Al3GaAs3P (0.5 µm, 1e15 cm⁻³ doping)
functional: PBEsol
energy relative to the phase-separated binaries: 11.5 meV/atom

rhombohedral CaHgO2 (R-3m, No. 166)
functional: PBE0
calculated energy gap: 4.6 eV